First-principles data

crystal & functional & theoretical band gap E$_{g}$ of the bottom layer [eV] & theoretical band gap E$_{g}$ of the top layer [eV] \\
\hline
1L-TeO$_{2}$/1L-ZrSe$_{2}$ & HSE06 with r²SCAN's spin-orbit shift & 1.08 & 3.67 \\
1L-PtSTe/1L-PtTe$_{2}$ & HSE06 with r²SCAN's spin-orbit shift & 0.646 & 1.23 \\